DFT results

r2SCAN meta-GGA predicts that K₂PdH₅ (P4/mmm) has an E_f of -0.29 eV atom⁻¹.
r²SCAN+rVV10 predicts that Sn2SeCl2 (P-3m1) has an E_f of -0.83 eV atom⁻¹.
r2SCAN meta-GGA predicts that defect chalcopyrite CdAl2Se4 (I-4) has an E_f of -0.97 eV atom⁻¹.
r2SCAN meta-GGA predicts that Cu2SnS4 (P-3m1) has an E_f of -0.36 eV atom⁻¹.
In the lab, K2O2 (Cmce) shows a formation enthalpy of -494.1 kJ/mol (298.15 K). r²SCAN+rVV10 predicts that K2O2 (Cmce) has an E_f of -1.23 eV atom⁻¹.
r2SCAN meta-GGA gives Ba2BiSbAs (Imm2) an E_f of -1.01 eV atom⁻¹.
r2SCAN meta-GGA gives Li₂PNS₂ (Cmc2₁) an E_f of -1.00 eV atom⁻¹.
r²SCAN+rVV10 gives RbIn₈ (I4/mmm) an E_f of -0.07 eV atom⁻¹.
HSE06 hybrid DFT gives Cs₂PdAuCl₅ (P4/mmm) an E_f of -1.24 eV atom⁻¹.
r2SCAN meta-GGA gives Mg₂AlB₆ (P6/mmm) an E_f of -0.18 eV atom⁻¹.
r²SCAN+rVV10 predicts that CaY2Te3 (C2/m) has an E_f of -1.66 eV atom⁻¹.
r²SCAN+rVV10 gives TlBaI₃ (Pnma) an E_f of -1.53 eV atom⁻¹.
r2SCAN meta-GGA predicts that CaMgCd (Imma) has an E_f of -0.27 eV atom⁻¹.
r2SCAN meta-GGA gives Tc₂Al (I4/mmm) an E_f of -0.46 eV atom⁻¹.
r2SCAN meta-GGA predicts that BaBiCuS₃ (P2₁/m) has an E_f of -1.08 eV atom⁻¹.
r2SCAN meta-GGA gives SrZnIn (P63/mmc) an E_f of -0.42 eV atom⁻¹.